the gas-phase silylation Ta(CH3O)5 + Si2H6 → Ta(CH3O)4(SiH3) + SiH3OCH3; ωB97X-D3(BJ); Ta-O distance (reacting bond in the first reactant): 1.92 Å; Ta-O Mayer bond order (reacting bond in the first reactant): 1.05; Hirshfeld charge on the Ta in the first reactant: 0.87 e; Si-Si distance (reacting bond in the second reactant): 2.33 Å; Si-Si Mayer bond order (reacting bond in the second reactant): 0.95; Hirshfeld charge on the Si at the reaction site in the second reactant: 0.2 e
gas-phase TS for protolytic formation of TaH2(CH3O)3 from TaH(CH3O)4 and H2 with release of CH3OH, via the spin-singlet route; ωB97X-D3(BJ); Ta-O distance (breaking bond): 2.16 Å; Ta-O Mayer bond order (breaking bond): 0.49; H-H distance (breaking bond): 1.03 Å; H-H Mayer bond order (breaking bond): 0.40; Ta-H distance (forming bond): 2.00 Å; Ta-H Mayer bond order (forming bond): 0.54
gas-phase protolysis TaH3Cp2 + HCOOH → TaH3(HCOO)Cp + CpH; ωB97X-D3(BJ); Ta-O distance (new bond in the first product): 2.17 Å; Ta-O Mayer bond order (new bond in the first product): 0.95; Hirshfeld charge on the Ta in the first product: 0.42 e; H-C distance (new bond in the second product): 1.11 Å; H-C Mayer bond order (new bond in the second product): 0.92
the gas-phase protolysis TaI5 + CH3CH(CH3)OH → Ta(CH3CH(CH3)O)I4 + HI; ωB97X-D3(BJ); Ta-O distance (new bond in the first product): 1.83 Å; Ta-O Mayer bond order (new bond in the first product): 1.31; Hirshfeld charge on the Ta in the first product: 0.44 e; H-I distance (new bond in the second product): 1.61 Å; H-I Mayer bond order (new bond in the second product): 0.99